When KLiTa2O6 (space group R3) is calculated with SevenNet-0+D3(BJ) (machine-learned potential), the E_form is -2.7 eV/atom.
When Sr2ZrRuO6 (space group I4/m) is calculated with PBE, the E_form is -2.6 eV/atom.
We ran PBEsol on Hf3ZrO8 (space group P2/m) and found that its E_form is -3.6 eV/atom.
We ran SevenNet-l3i5+D3(BJ) (machine-learned potential) on Cs3CdCl5 (space group I4/mcm) and found that its E_form is -1.8 eV/atom.
When Hf3Si5C4Ge4 (space group Pm) is calculated with PBEsol, the E_form is 0.0 eV/atom.
We ran LDA on SnTiN2Cl2 (space group Pmm2) and found that its E_form is -1.2 eV/atom.
When TiMoS4 (space group P-6m2) is calculated with rev-vdW-DF2, the E_form is -1.2 eV/atom.
When Sn2GeSiTe8 (space group P-42m) is calculated with SCAN (remark: doubtful: it includes the strain energy of another functional's geometry), the E_form is 0.1 eV/atom.